First-principles data

C2 Pb3 Zr4 in P3m1 | DFT-r2SCAN | incompressibility: 105 GPa
Mg15 O48 Os1 Ti16 in R3 | DFT-r2SCAN | incompressibility: 180 GPa
In8Se7S5 in Imm2 | r2SCAN+rVV10 | incompressibility: 51 GPa
N3 Sc1 Ti5 in C2/m | DFT-r2SCAN | incompressibility: 199 GPa
Al4 Co3 Ru1 in R3̄m | DFT-r2SCAN | incompressibility: 204 GPa
Li1 Mg3 N4 Sr1 Y1 in Pc | DFT-r2SCAN | incompressibility: 107 GPa
Ir19Al18Si24 in I4/mmm | DFT-r2SCAN | incompressibility: 182 GPa
Cs6 Ge8 Mg1 in Pa3̄ | DFT-r2SCAN | incompressibility: 13 GPa
GeTa2O6 in Cc | DFT-r2SCAN | incompressibility: 123 GPa
O3 Se1 Zn1 in Pnma | DFT-r2SCAN | incompressibility: 94 GPa
Cu3O4 in C2/m | r2SCAN+U | incompressibility: 121 GPa
As3 Ga5 S3 in Pmm2 | r2SCAN+rVV10 | incompressibility: 54 GPa
orthorhombic Cs₂MoO₄ | r2SCAN+U | incompressibility: 22 GPa
Cs2Sc6S9 in P-31m | r2SCAN+rVV10 | incompressibility: 54 GPa
In1 Se2 Tl1 in R3̄m | DFT-r2SCAN | incompressibility: 46 GPa
Ni1 Si1 Y1 in I4₁md | DFT-r2SCAN | incompressibility: 117 GPa